post-reaction complex of the ligand exchange MoO2(C2H5)Cl + Zn(C2H5)2 → MoO2(C2H5)2 + Zn(C2H5)Cl in the gas phase, singlet by ωB97X-V => separation of the zinc and chlorine atoms between which the reaction forms a bond 2.29 Å, MBO(Zn–Cl) for the bond formed during the reaction 0.58